Within RPBE, one Ge atom adsorbed on θ-TaN(0001) with NH occupying every site of the next N layer (remark: the same calculation in r2SCAN+rVV10 missed its lab check on barriers; an idealized termination) is found to have an adatom migration barrier for hopping in the most favourable direction of 0.447 eV. Within HISS, an interstitial H defect in the near-interface region of model 3 of the SiO2/Si(001) stack (on the a-SiO2 side, 1.3 Å from interface 1, bonds to Si: 1 at charge +1, 1 at charge -1) (remark: one site in one model; shallow levels aren't counted) is found to have a q for all E_F within the Si band gap of 1 e. Within rev-vdW-DF2//r²SCAN+rVV10, the etch step (*GeCl)(*Si)2SiCl + Cl(g) → (*Si)2SiCl2 + *GeCl• (Cl• breaking the Si-Ge dimer bond, from the Si side) on (100)-(2×1) Si0.5Ge0.5 with one Cl on each dimer atom (initial-state d(Si–Cl) = 2.05 Å, d(Si–Si) = 2.35, 2.36 Å, d(Si–Ge) = 2.47 Å, 1.22 nm² surface cell) (remark: not checked against measurements; one random arrangement of the alloy; without the halogen atom's spin-orbit coupling) is found to have an E_ads of the reactant prior to reaction (more negative = stronger binding) of -0.36 eV and a reaction energy referenced to the separated reactants of -1.90 eV. the gas-phase reaction HfCl(OMe)3 → Hf(OMe)3 + Cl was studied in a collision-limit estimate on ωB97M(2)//PBE0-D3(BJ) (remark: not checked against measurements), where its log10 of the upper-bound first-order rate constant (s⁻¹) in the high-pressure limit at 200 °C equals -39.3, its log10 of the upper-bound first-order rate constant (s⁻¹) in the high-pressure limit at 300 °C equals -29.3 and its log10 of the upper-bound first-order rate constant (s⁻¹) in the high-pressure limit at 400 °C equals -22.3.